First-principles data

CaF2 (space group Fm-3m), vacancy of F next to interstitial H, charge 0, Td symmetry
functional: RPBE at r²SCAN's lattice
remark: the H fills the vacancy
mean H–Ca distance (defect H to 4 Ca neighbours): 2.336 Å